Simulation summary

| Formula | Symmetry | System | Theory | DOS near EF (about ±0.4 eV) [states/eV per atom] |
|---|---|---|---|---|
| HfZrCN | P-6m2, #187 | periodic 4/4 multilayer | PBE | 0.242 |
| ordered SnS0.5Se0.5Te | P3m1, #156 | - | PBEsol | 0.435 |
| SnPbCSi | Pmm2, #25 | periodic 1/1 multilayer | r2SCAN+D3(BJ) | 0.191 |
| HfCo2Ge | P4/mmm, #123 | - | r2SCAN | 0.707 |